DFT results

According to WC, TiTaPtAl3 (space group Amm2) has a ΔEf of -0.55 eV atom⁻¹.
At the HSE06+D3(BJ) level, PbLu2F2 (space group R-3m, no. 166) shows a ΔEf of -2.02 eV atom⁻¹.
According to LDA, ordered Zn0.5Hg0.5SnP1.5Sb0.5 (space group P1, no. 1) has a ΔEf of -0.04 eV atom⁻¹.
According to PET-OMat-S (machine-learned potential), Hf3ZrCN3 (space group P3m1) has a ΔEf of -1.53 eV atom⁻¹.
At the LDA level, ordered Si0.625Ge0.375 (space group P-43m, no. 215) shows a ΔEf of 0.02 eV atom⁻¹.
According to MACE-MPA-0 (machine-learned potential), MgB2C2 (space group Pnnm) has a ΔEf of -0.20 eV atom⁻¹.
At the optPBE-vdW level, AlRu2Sc3 (space group P4/mmm, no. 123) shows a ΔEf of -0.61 eV atom⁻¹.
At the MS-B86bl level, W3VC2N2 (space group R-3m) (remark: doubtful: it includes the strain energy of another functional's geometry) shows a ΔEf of 0.09 eV atom⁻¹.
According to r2SCAN, ScLuCS (space group R3m, no. 160) has a ΔEf of -1.60 eV atom⁻¹.
At the HSE06 level, InAuMg (space group F-43m, no. 216) shows a ΔEf of -0.42 eV atom⁻¹.
According to r2SCAN, InBiSb2Te6 (space group Imm2, no. 44) has a ΔEf of -0.09 eV atom⁻¹.
At the MACE-MPA-0 (machine-learned potential) level, Cr2VSiC4 (space group P3m1, no. 156) shows a ΔEf of 0.20 eV atom⁻¹.
At the LDA+SOC level, ordered Zn0.5Hg0.5S0.25Se0.75 (space group P3m1, no. 156) shows a ΔEf of -0.44 eV atom⁻¹.
At the AM05 level, BiNbBaO6 (space group P312, no. 149) shows a ΔEf of -2.05 eV atom⁻¹.
According to LDA, Ti3N2 (space group R-3c, no. 167) (remark: doubtful: it includes the strain energy of another functional's geometry) has a ΔEf of -1.89 eV atom⁻¹.
At the r²SCAN+SOC level, PbCdSnTe3 (space group P3m1) shows a ΔEf of -0.35 eV atom⁻¹.